Calculated properties

A surface Ge atom (bonded to 3 Ge, and to In of the adsorbate; 0.3 Å below the adsorbate-free surface's top heavy atom) beside reacted InMe3 (split into C2H6In (on Ge) and CH3 (on Ge)) on bare Ge(100) slab with p(2×2) dimer buckling (areal coverage of 0.78 per square nanometer) was studied in HSE06 ΔSCF on r²SCAN+rVV10 geometries (remark: its lab check passed, but had no case like this; a 3p hole stands in for the 3d one; other products may be lower), where its Ge 3d5/2 core ionization energy (relative to the vacuum level of the surface with no adsorbate, calibrated using one experimental peak) equals 33.69 eV and its Ge 3d5/2 chemical shift referenced to the substrate's own Ge 3d5/2 line equals -0.13 eV.